crystal  space group  method  remark  total-energy difference E − E_P-4m2 [meV atom⁻¹]
chalcopyrite InGaP2  I-42d  HSE06  doubtful: it includes the strain energy of another functional's geometry  -15.01